Simulation summary

monoclinic HfO2 (P2_1/c), H_{i}-S_{O}, 3-fold Hf-coordinated O site, mean distance 2.08 Å, total magnetic moment 0 μB for q = +3 and 1 μB for q = +2; HSE06 + one-dimensional multiphonon theory (remark: it has rearranged away from the named sites; one charge is never the lowest (negative U); the host also self-traps holes; other routes probably dominate; the repulsion is overstated; such values missed their lab check badly, and real capture can be far faster); direct multiphonon capture cross-section at 300 K (hole capture at charge +2) 9.2e-22 cm²; direct multiphonon capture cross-section at 150 K (hole capture at charge +2) 3e-23 cm²; direct multiphonon capture cross-section at 450 K (hole capture at charge +2) 4.2e-21 cm²; direct multiphonon capture coefficient at 300 K (hole capture at charge +2) 6.1e-15 cm³/s; activation energy of the capture cross-section near 300 K (hole capture at charge +2) 0.11 eV
rutile TiO2, Au_{Ti}, total magnetic moment 0 μB for q = +1 and 1 μB for q = 0; DD-r²SCAN + one-dimensional multiphonon theory with HSE06 coupling (remark: one charge is never the lowest (negative U); depends on the cell's size; a lower state was found; from an extrapolated curve; other routes probably dominate; such values missed their lab check badly, and real capture can be far faster); direct multiphonon capture cross-section at 300 K (electron capture at charge +1) 6.3e-16 cm²
rutile GeO2, Tc_{Ge}, total magnetic moment 2 μB for q = +1 and 3 μB for q = 0; r²SCAN + one-dimensional multiphonon theory with HSE06 coupling (remark: depends on where the coupling is taken; such values missed their lab check badly, and real capture can be far faster); direct multiphonon capture cross-section at 300 K (hole capture at charge 0) 7.4e-19 cm²
baddeleyite (ZrO2), C_{i}, spin magnetic moments of 0 and 1 μB in charge states 0 and -1, respectively, metastable in charge state 0; HISS + one-dimensional multiphonon theory with HSE06 coupling (remark: one charge is never the lowest (negative U); a lower electronic state was found; such values missed their lab check badly, and real capture can be far faster); direct multiphonon capture cross-section at 300 K (electron capture at charge 0) 6.2e-15 cm²
β-Si3N4 (P63/m), Al on Si's site next to a vacancy of N, on the N site with 3 Si neighbours at a mean 1.74 Å, net spin 1 μB at charge -1 and 0 μB at charge -2; HISS + one-dimensional multiphonon theory with HSE06 coupling (remark: the pair isn't bound at some charges; other routes probably dominate; such values missed their lab check badly, and real capture can be far faster); direct multiphonon capture cross-section at 300 K (electron capture at charge -1) 1.2e-22 cm²
4H-SiC, N_{i}-N_{C}, at the h site of C, total magnetic moment 1 μ_B for q = +1 and 0 μ_B for q = 0, metastable configuration for q = +1; DD-r²SCAN + one-dimensional multiphonon theory with HSE06 coupling (remark: such values missed their lab check badly, and real capture can be far faster); direct multiphonon capture cross-section at 300 K (hole capture at charge 0) 5e-16 cm²
beta-Ga2O3 (C2/m), Zr on Ga's site next to a vacancy of Ga, on the Ga site with 4 O neighbours at a mean 1.84 Å and the Ga site with 4 O neighbours at a mean 1.84 Å, net spin 2 μB at charge 0 and 1 μB at charge -1; r²SCAN + one-dimensional multiphonon theory with HSE06 coupling (remark: it has rearranged away from the named sites; one charge is never the lowest (negative U); such values missed their lab check badly, and real capture can be far faster); direct multiphonon capture cross-section at 300 K (electron capture at charge 0) 1.9e-21 cm²
cubic C (Fd-3m), Se_{C}, spin magnetic moments of 1 and 0 μB in charge states -1 and -2, respectively, metastable in charge state -1; HISS + one-dimensional multiphonon theory with HSE06 coupling (remark: such values missed their lab check badly, and real capture can be far faster); direct multiphonon capture cross-section at 300 K (electron capture at charge -1) 7.6e-18 cm²
rutile SnO2 (P42/mnm), P on O's site, net spin 1 μB at charge +4 and 0 μB at charge +3; HISS + one-dimensional multiphonon theory with HSE06 coupling (remark: it has rearranged away from the named sites; one charge is never the lowest (negative U); the same atoms are lower as another defect; an unsure charge correction; from an extrapolated curve; near or past the s-wave limit, so it only shows fast capture; such values missed their lab check badly, and real capture can be far faster); direct multiphonon capture cross-section at 300 K (electron capture at charge +4) 3.6e-12 cm²
GaN, v_{N}-O_{N}, spin magnetic moments of 0 and 1 μB in charge states +2 and +1, respectively, metastable in charge state +2; HSE06 + one-dimensional multiphonon theory (remark: the pair isn't bound at some charges; from an extrapolated curve; such values missed their lab check badly, and real capture can be far faster); direct multiphonon capture cross-section at 300 K (electron capture at charge +2) 6.8e-14 cm²; direct multiphonon capture cross-section at 150 K (electron capture at charge +2) 1.5e-13 cm²; direct multiphonon capture cross-section at 450 K (electron capture at charge +2) 4.1e-14 cm²; direct multiphonon capture coefficient at 300 K (electron capture at charge +2) 1.8e-06 cm³/s; activation energy of the capture cross-section near 300 K (electron capture at charge +2) -0.03 eV
monoclinic InGaZnO4 (P2/m), v_{Ga}-W_{In}, ordered-cation cell, In site, coordination number 6 (O), d_avg = 2.19 Å, M = 0 μB (q = 0), M = 1 μB (q = -1), metastable at q = 0; HISS + one-dimensional multiphonon theory with HSE06 coupling (remark: the same atoms are lower as another defect; such values missed their lab check badly, and real capture can be far faster); direct multiphonon capture cross-section at 300 K (electron capture at charge 0) 3.4e-15 cm²
Si, Bi_{Si}-Au_{Si}, spin magnetic moments of 3 and 2 μB in charge states +1 and 0, respectively, metastable in charge state 0; HSE06 + one-dimensional multiphonon theory (remark: the spin is unsure; such values missed their lab check badly, and real capture can be far faster); direct multiphonon capture cross-section at 300 K (hole capture at charge 0) 3.1e-15 cm²; direct multiphonon capture cross-section at 150 K (hole capture at charge 0) 1.1e-15 cm²; direct multiphonon capture cross-section at 450 K (hole capture at charge 0) 4.2e-15 cm²; direct multiphonon capture coefficient at 300 K (hole capture at charge 0) 4.8e-08 cm³/s; activation energy of the capture cross-section near 300 K (hole capture at charge 0) 0.03 eV